## orthorhombic zinc tungsten oxide (ZnW2O5) in Cmmm, no. 65
r²SCAN results
heat of formation: -1.63 eV atom⁻¹

## Cu5Si3 in P-3m1
r²SCAN results
heat of formation: 0.02 eV atom⁻¹

## orthorhombic barium lanthanum fluoride (Ba2LaF7) in Immm, no. 71
PBE0 results
heat of formation: -4.17 eV atom⁻¹

## monoclinic GaSi3N5 in Pm, no. 6
r²SCAN results
heat of formation: -1.09 eV atom⁻¹

## orthorhombic magnesium chromium arsenide (Mg5CrAs4) in Pmmn, no. 59
r2SCAN+rVV10 results
heat of formation: -0.59 eV atom⁻¹

## tetragonal zinc iron gallium telluride (Zn3Fe2Ga4Te12) in I-42m, no. 121
r2SCAN+rVV10 results
heat of formation: -0.33 eV atom⁻¹

## V3Fe5Zn2 in P4/nmm
r²SCAN results
heat of formation: -0.09 eV atom⁻¹

## rhombohedral rubidium iron oxide (Rb14Fe17O32) in R32, no. 155
r2SCAN+U results
heat of formation: -1.75 eV atom⁻¹

## orthorhombic titanium gold antimonide (Ti3AuSb5) in Pmmn, no. 59
r2SCAN+rVV10 results
heat of formation: -0.39 eV atom⁻¹

## Ba2Mn2Zn2As2Te3 in I-4m2
HSE results
heat of formation: -1.00 eV atom⁻¹

## Cu5InTe4 in Pm
r2SCAN+rVV10 results
heat of formation: -0.07 eV atom⁻¹

## trigonal K16LiV8Mn7H48 in P-3m1, no. 164
r2SCAN+rVV10 results
heat of formation: -0.27 eV atom⁻¹